amorphous InGaZnO_x (In/Ga/Zn molar ratio 2/1/2), Zn atom (bonded to 4 O; 3.10 Å from the defect) at interstitial H (charge -1; as H on metal; nearest metals Ga at 1.7 Å, In at 1.8 Å, Zn at 3.0 Å, In at 3.0 Å and Zn at 3.1 Å)
functional: HSE06 on r²SCAN geometries
remark: such values missed their lab check; a learned potential made the glass; usually not the lowest form at this charge; includes a lasting rearrangement of the glass
⁶⁷Zn quadrupole coupling C_Q (eQV_zz/h): 21.4 MHz

amorphous InGaO_x (In/Ga = 2/1), Ga atom (bonded to 4 O; 3.03 Å from the defect) at interstitial H (charge -1; as a hydroxyl; nearest metals Ga at 2.6 Å, In at 2.7 Å, In at 2.7 Å, In at 2.8 Å and Ga at 3.0 Å)
functional: HSE06 on r²SCAN geometries
remark: such values missed their lab check; a learned potential made the glass; it may ionize in a larger cell; metals trap two of the electrons, and in HSE06 such forms are almost never as stable as charge +1; the sign means little, as η is near 1
⁷¹Ga C_Q: 9.6 MHz

cuprous oxide in Pn3̄m, No. 224, vanadium-for-Cu substitution
functional: DFT-r2SCAN
minimum V–O interatomic distance in charge state +2: 1.87 Å
magnitude of the V displacement from its lattice site for defect charge +2: 0.04 Å
minimum V–O interatomic distance in charge state +1: 1.88 Å
magnitude of the V displacement from its lattice site for defect charge +1: 0.20 Å
minimum V–O interatomic distance in charge state -1: 1.75 Å
magnitude of the V displacement from its lattice site for defect charge -1: 0.32 Å

ring-opening step cyclo[CCCHCHCCHCHCH]* -> CHCHCCCHCHCCH* on the Rh(100) surface
functional: rev-vdW-DF2
remark: this method missed its lab check
Ea from the adsorbed reactant: 0.87 eV

Si-H bond cleavage of cluster SiH(GeH₃)₂-H (SiGe model) by HF₂⁻(aq) with NH₄⁺(aq), 3 further explicit waters, etchant at 1 mol/L, its parts already together, associative path
functional: B3LYP-D4/C-PCM
remark: this method missed its lab check
free energy difference at 25 °C between the two points that fix the ωB97M-V barrier (upper minus lower): 99.2 kJ mol⁻¹

gaseous CoFCl(tmeda)⁺, quintet, cation of: chlorofluoro(tetramethylethylenediamine)cobalt
functional: ωB97X-D3(BJ)
d(Co–F): 1.728 Å
d(Co–Cl): 2.085 Å
shortest centre–ligand Co–N bond distance: 2.058 Å
longest Co–N distance from the central atom to a ligand: 2.063 Å
bond angle ∠(Cl–Co–F): 132 degrees
smallest ∠(Cl–Co–N): 110 degrees

amorphous Ga-Zn oxide (Ga:Zn = 5:1), Ga atom (bonded to 4 O; 3.74 Å from the defect) at an O vacancy holding one H (charge +1; as H on metal; the missing O was bonded to 3 Ga; nearest metals Ga at 1.9 Å, Ga at 2.0 Å, Ga at 2.3 Å, Ga at 3.4 Å and Ga at 3.4 Å)
functional: HSE06 on r²SCAN geometries
remark: such values missed their lab check; a learned potential made the glass
⁷¹Ga C_Q: 12.5 MHz

nitrogen substituting for oxygen in amorphous indium gallium oxide with In:Ga = 1:5, mean over 6 sites with 3 Ga around the replaced O
functional: DFT-HSE06
remark: a learned potential made the glass; not checked against measurements, and a related check on crystals missed
reaction energy for filling the oxygen vacancy with ½N₂ (charge state 0 → -1, Fermi level at the CBM, negative if favorable): -0.58 eV

SiH₃CH₃(a) → SiH₂CH₃(a) + H(a) on Si-terminated t-MoSi₂(112) predosed to a coverage of 16.9 F atoms/nm², 1.24 nm² cell
functional: r²SCAN+rVV10//rev-vdW-DF2
remark: the same calculation in rev-vdW-DF2 missed its lab check on clean surfaces' barriers; the layer has a lower arrangement that the search missed; the surface itself rearranges; the layer rearranges into a higher form than its reference, and a lower one may exist; may include a further rebuilding of the surface; only an estimate, as no saddle converged
saddle-point energy with respect to the gaseous reactant: 1.23 eV

amorphous InZnO_x (In/Zn = 2/1), Zn atom (bonded to 4 O; 3.67 Å from the defect) at an O vacancy holding one H (charge +1; as H on metal; the missing O was bonded to 1 In and 2 Zn; nearest metals Zn at 1.9 Å, In at 1.9 Å, Zn at 2.4 Å, In at 3.4 Å and In at 3.5 Å)
functional: DFT-r2SCAN
remark: such values missed their lab check; a learned potential made the glass
⁶⁷Zn quadrupole coupling C_Q (eQV_zz/h): 17.5 MHz
electric field gradient asymmetry parameter: 0.87

Nb₄N₃ in I4/mmm, No. 139, Ta diffusion by exchange with a vacancy, on Nb's site, paired with a vacancy of Nb
functional: RPBE on r²SCAN geometries
remark: not checked against measurements; activation energies built on it missed their lab check
in-plane migration barrier, (001) plane: 3.31 eV
upper limit on the migration energy for diffusion in all three dimensions: 4.20 eV
highest transition-state energy among the impurity hops, referenced to the ground-state impurity–vacancy complex: 3.31 eV

Si(110) with an on-top H monolayer (one per top Si) plus an additional 1.6 HCl per nm², recoil ejection of H from the surface, kick along the outward normal to the H atom, which has 1 H-Si bond to the surface and lies 1.12 Å below the highest atom, 1.25 nm² cell at 0 K
functional: PBEsol on r²SCAN geometries
remark: the same calculation in r2SCAN missed its lab check on differences between elements' cohesive energies
neutral H removal energy at frozen geometry: 3.67 eV

the reaction SiH3CH3* → CH3* + SiH3* on Ni-terminated δ-Ni2Si(100) (axes b < a < c) precovered with 5.7 CO per nm², 1.05 nm² cell
functional: optB88-vdW//rev-vdW-DF2
remark: the same calculation in rev-vdW-DF2 missed its lab check on clean surfaces' barriers; the layer rearranges into a higher form than its reference, and a lower one may exist; only an estimate, as no saddle converged; the clean surface's value is doubtful
change in apparent activation energy relative to the clean surface, both measured from the gas phase: 1.24 eV

Be:HfO₂ in the non-polar Pbcn phase, with Be on 3.12% of cation sites and compensating V_O on 1.56% of O sites, clamped to the polar phase's (111) plane at +2% biaxial strain, in its own lowest orientation, one quasi-random Hf31BeO63 cell
functional: DFT-r2SCAN
remark: not checked against measurements
shortest pseudocubic lattice parameter: 5.008 Å
second-longest pseudocubic lattice parameter: 5.186 Å
maximum pseudocubic lattice parameter: 5.554 Å

monoclinic zirconia, point defect Zn_Zr, charge -2, no free-carrier scattering, 1e20 defects/cm³, averaged over directions
functional: HSE06 (partly with r²SCAN force constants) + T-matrix and Boltzmann transport
remark: the same calculation in r2SCAN missed its lab check on dopants that give free carriers; the defect's scattering is probably a little low; the host's anharmonic force constants fit less well than usual
suppression of the phonon thermal conductivity at 300 K: 19 %

W in Im-3m, Re on W's site at the 1/2⟨111⟩ 71° mixed dislocation, Burgers vector 1/2⟨111⟩, line along ⟨111⟩, glide plane (110), one defect per 8.2 Å of line
functional: r²SCAN on PBEsol geometries
remark: this method missed its lab check
defect–dislocation interaction energy, with attraction counted as positive: 0.50 eV

Zn₂SnO₄ (P₄₁₂₂) doped with 3.1×10^21 cm^-3 Ta on Zn sites (12.5% substitution), periodic array of neutral dopants, site beside 6 O, at the undoped r2SCAN lattice, site symmetry 1, no spin-orbit coupling
functional: TASK on r²SCAN geometries
remark: not checked against measurements; its carriers are neither clearly free nor bound
energy shift of the top of the valence band on doping, with the cores of the host atoms lined up: -0.109 eV
Bloch character retained by the valence band edge: 66 %
Ta-projected weight of the valence-band edge: 0.5 %
VB edge exchange splitting (minority spin minus majority spin): 0.012 eV

amorphous InGaZnO₄ with 6.9 OH/nm², band of the torsion of OH bonded to Ga (one mode per cell) at the reacting site before the step O-H* + TiCl4 → O-TiCl3* + HCl, 1.2 nm² cell
functional: DFT-PBEsol
remark: such values missed their lab check in r2SCAN+rVV10; one small patch, and a learned potential made the glass
harmonic frequency: 577 1/cm

cubic Y2O3 in Ia-3, Bi on Y's site, charge -1, spin 1/2, on the Y site with 6 O at a mean 2.28 Å, about C3 symmetry, nucleus: O with 4 Y at 2.25 to 2.31 Å, 3.96 Å from the atom with the most spin, mean of 3 alike
functional: DFT-HSE06
remark: this charge is never the stable one
Np↑ − Np↓ in the atom's PAW sphere: 0.009 electrons

the reaction SiCl2CH2CHCH2* → SiClCH2CHCH2* + Cl* on Co/Si-terminated CoSi2(110)
functional: harmonic transition-state theory on r²SCAN+rVV10//rev-vdW-DF2
remark: the same calculation in rev-vdW-DF2 missed its lab check on barriers; the surface itself rearranges
base-10 logarithm of the per-site reverse rate constant in s⁻¹ at 300 °C and unit coverages: 12.2

Ge–O scission of Ge(OH)F₂–OSiH₃ (cluster model of SiGe oxide) by H₂O₂ in aqueous solution, O–O bond conserved, 3 further explicit waters, etchant at 1 mol/L, associative path
functional: LC-ωPBE-D3(BJ)/SMD//B3LYP-D4
remark: this method missed its lab check; in ωB97M-V/SMD it lies below a neighboring minimum, so is no barrier from that side
G(TS2) − G(separated reactants) for H transfer at 25 °C: 13.9 kJ mol⁻¹

bare AlN(0001̄)-2×2 surface with Al adatoms, neutral Sc atom on Al's site, 1.00 nm² cell
functional: rev-vdW-DF2//r²SCAN+rVV10
remark: r2SCAN+rVV10 missed its lab check
segregation energy from the sixth atomic layer to an adatom site, negative if favourable: -1.85 eV
subsurface segregation energy from layer 6 to layer 2, negative if favored: -1.31 eV
ΔE(6→4), negative when favorable: -0.02 eV

wet-chemical oxidation of the Si-Si bond in the SiGe model cluster SiF₃-Si(SiH₃)(GeH₃)₂ by aqueous peracetic acid, 3 further explicit waters, etchant at 1 mol/L, multistep oxidation
functional: r²SCAN-D4/SMD//B3LYP-D4
remark: this method missed its lab check
ΔGRC relative to isolated reactants (T = 25 °C): 24.7 kJ mol⁻¹
ΔG_TS1 referenced to the separate reactants (Si–O bond making and H transfer, T = 25 °C): 31.0 kJ mol⁻¹
ΔG(separated reactants → intermediate adduct) at 25 °C: 16.5 kJ mol⁻¹
Gibbs energy at 25 °C of the second activated complex (formation of Si–O, scission of Si–Si and O–O, transfer of hydrogen) taking the separated reactants as zero: 2.8 kJ mol⁻¹
ΔG(separated reactants → product complex) at 25 °C: -483.0 kJ mol⁻¹

Ge atom inserted into amorphous Si₄O₅N₂, charge 0, mean over cells' lowest sites
functional: PBEsol on r²SCAN geometries
remark: not checked against measurements; a learned potential made the glass
solution energy relative to bulk Ge: 1.33 eV
dissolution energy with respect to a free Ge atom: -2.82 eV